Computed values

We ran r2SCAN+rVV10 on the reaction Si-CH3 + H2O → Si-OH + CH4 of one molecule with one Si-CH3 bond in hydrogenated amorphous silicon carbonitride (a-SiCN:H, 39 at.% H, Si36N22C28H54 cell) (at one 1.86 Å bond picked as typical, with the attacked Si bonded to 2 N and 2 C, and the leaving C to 3 H and 1 Si at angles of 110°, 110° and 113° to the bond) (remark: this method missed its lab check on reaction energies; the glass is a bond-switching model) and found that its G(products) − G(reactants) at 25 °C with the by-product in the gas phase and each gas at 1 bar is -1.15 eV, its G(products) − G(reactants) at 400 °C with the by-product in the gas phase and each gas at 1 bar is -1.10 eV and its G(products) − G(reactants) at 900 °C with the by-product in the gas phase and each gas at 1 bar is -1.01 eV.